Calculated properties

| compound | system | functional | remark | transition level above valence band of 4H-SiC (+3/+1) [eV] | transition level above valence band of 4H-SiC (+2/+1) [eV] |
|---|---|---|---|---|---|
| C on Si's site with added F near the interface of nitrided SiO2 on the polar faces of 4H-SiC | interface 1, nitrided SiO₂ against the Si face ((0001)) of 4H-SiC, 0.7 Å into the 4H-SiC | TASK | one site in one model; one charge is only metastable; the same calculation in HSE06 missed its lab check | -0.84 | -2.88 |